First-principles data

compound & system & functional & remark & reactive adsorption energy from the gas (negative if exothermic) [eV] \\
\hline
N$_2$O on the 2×1 Si(100) surface, each dimer half NH$_2$- and half H-terminated, with the NH$_2$ ends all on one side of the row & coverage 0.85 per nm², reacted: split into N2 (unbound) and O (on Si), 1 N-O bond opened & HSE06-D3//r2SCAN+rVV10 & not checked against measurements; other products may be lower & -4.90 \\